Calculated properties

| Compound | Case | Method | Remark | Initial-state Hf 4f binding-energy shift from the perfect crystal (one atom 2.8 Å from the defect's centre) [eV] | Initial-state Hf 4f binding-energy shift from the perfect crystal (one atom 2.9 Å from the defect's centre) [eV] | Initial-state Hf 4f binding-energy shift from the perfect crystal (one atom 3.9 Å from the defect's centre) [eV] | Initial-state Hf 4f binding-energy shift from the perfect crystal (one atom 4.1 Å from the defect's centre) [eV] | Initial-state Hf 4f binding-energy shift from the perfect crystal (one atom 4.3 Å from the defect's centre) [eV] |
|---|---|---|---|---|---|---|---|---|
| monoclinic HfO2 | vacancy-In pair (V_O–In_Hf), defect charge -3, O site with CN = 3, host d(O–Hf) = 2.04–2.14 Å | DFT (r2SCAN) | such values missed their lab check, which had only other elements; the frozen core may make Hf's shifts 10 to 20% too large | -0.60 | -1.18 | -0.80 | -0.81 | -0.62 |